{"compound": "wurtzite ZnO", "system": "Ag(Zn), defects of charge -1, no scattering by free electrons or holes, mean over crystal directions", "method": "PBEsol (partly with r²SCAN force constants) + T-matrix and Boltzmann transport", "remark": "the same calculation in r2SCAN missed its lab check on dopants that give free carriers; the defect's scattering is probably a little low; rough, as an atom is too loosely held to be harmonic", "defect density threshold for 10% suppression of κ_ph at T = 300 K [cm^-3]": 7.4e+18, "defect density threshold for 50% suppression of κ_ph at T = 300 K [cm^-3]": 1.2e+20}
{"compound": "4H-SiC", "system": "Mn(Si), -1 charge state with 4 unpaired electrons, at the Si k site of the 4H polytype, orientationally averaged, excluding scattering by free carriers", "method": "PBEsol (partly with r²SCAN force constants) + T-matrix and Boltzmann transport", "remark": "the same calculation in r2SCAN missed its lab check on dopants that give free carriers; the defect's scattering is probably a little low; leaves out scattering by the defect's spin or reorientation; rough, as its electronic state depends on the k-points; rough, as an atom is too loosely held to be harmonic; sensitive to a small gap between the defect's levels", "defect density threshold for 10% suppression of κ_ph at T = 300 K [cm^-3]": 1.4e+18, "defect density threshold for 50% suppression of κ_ph at T = 300 K [cm^-3]": 1.8e+19}
{"compound": "ZnInGaO₄", "space_group": "R3m, rhombohedral", "system": "Co(In), ordered model, q = +1, 1 unpaired electron(s), no phonon–free-carrier scattering, direction-averaged", "method": "r²SCAN + T-matrix and Boltzmann transport", "remark": "this method missed its lab check on dopants that give free carriers; the defect's scattering is probably a little low; leaves out scattering by the defect's spin or reorientation; the change in the bonds probably reaches beyond the atoms calculated; the real, disordered material conducts heat much less well", "defect density threshold for 10% suppression of κ_ph at T = 300 K [cm^-3]": 8.9e+19}
{"compound": "bixbyite In2O3", "space_group": "Ia-3", "system": "Y on In's site, C2-symmetric In site, charge +2, no free-carrier scattering", "method": "HSE06 (partly with r²SCAN force constants) + T-matrix and Boltzmann transport", "remark": "the same calculation in r2SCAN missed its lab check on dopants that give free carriers; the defect's scattering is probably a little low", "defect density threshold for 10% suppression of κ_ph at T = 300 K [cm^-3]": 7.2e+19}